According to PBE, ordered Sn0.2Si0.8C in P3m1, no. 156 (biaxially strained by -2.4% in the (0001) plane) has a lattice parameter along the a axis of 3.121 Å, a length of lattice vector c of 13.23 Å, a theoretical density of 4.333 g/cm³, a mean distance to the closest neighbouring atom of 1.902 Å, a distance from tin to the closest atom in its first coordination shell of 2.046 Å and a maximum first-shell Sn–neighbour separation r_max of 2.201 Å.
According to PET-MAD-S 1.6 (machine-learned potential), YSc2N3 in P4/mmm, no. 123 (biaxially strained by +0.75% in the (100) plane) has a V/N of 12.7 Å³/atom.
At the PET-MAD-S 1.6 (machine-learned potential) level, ScInN2 in C2/m shows a G_VRH of 118.5 GPa, a Young's modulus E in the Hill approximation of 295.2 GPa, a polycrystalline Poisson's ratio ν (Hill average) of 0.245, a longitudinal sound velocity v_l (polycrystalline) of 7.336 km/s, a polycrystalline shear wave velocity of 4.261 km/s and an elastic Debye temperature θ_D of 615.8 K.
According to PBE, Ga2B2N3P in Amm2 has an electron effective mass of 0.25 m0.
According to SCAN, RhCu in P-6m2 (-2% biaxial strain in the (0001) plane) has a V/N of 12.4 Å³/atom.
At the LDA level, Cs3Ag2Cl5 in P4/mmm, no. 123 shows a V/N of 25.1 Å³/atom.
At the PBEsol level, Ga2AlAs3 in P3m1, no. 156 shows a G_VRH of 41.91 GPa, a Young's modulus E in the Hill approximation of 104.9 GPa, a C11 of 134.1 GPa, a C12 of 42.87 GPa and a C13 of 34.50 GPa.
At the PBEsol level, Sb3Al2N2P3 in R3m, no. 160 (at p = 2.5 GPa) shows a V/N of 19.5 Å³/atom.
According to PBE, Ti2PN in P4/mmm, no. 123 (at p = 3 GPa) has a lattice parameter along the a axis of 3.277 Å, a length of lattice vector c of 4.652 Å, a theoretical density of 4.678 g/cm³, a mean distance to the closest neighbouring atom of 2.317 Å, a distance from titanium to the closest atom in its first coordination shell of 2.317 Å and a maximum first-shell Ti–neighbour separation r_max of 2.326 Å.
At the rev-vdW-DF2 level, SnBi4Te7 in P-3m1 (+1.5% biaxial strain in the (0001) plane, other dimensions held) shows an elastic strain energy of 4.151 meV atom⁻¹ and a mean biaxial stress (tension positive) of 1.247 GPa.
According to PBEsol, K2VNbO6 in P4/mmm, no. 123 (in the K2TaNbO6 lattice) (remark: doubtful: the gap is so narrow that the bands may be crossed or inverted) has a theoretical minimum vertical band gap of 0.604 eV.
At the PBE level, TiPdSi2 in Pmn21 (+1% uniaxial strain along [100]) shows a N(E) within ~0.2 eV of E_F of 0.438 states/eV per atom, an elastic strain energy of 0.575 meV atom⁻¹ and an axial stress under uniaxial loading (tensile positive) of 1.223 GPa.